PBE0@PBE gives Mo4SeTe7 (space group P3m1) a calculated electronic band gap of 1.48 eV.

HSE06 predicts that Rb2SiH5F (space group #107) has a calculated electronic band gap of 3.89 eV.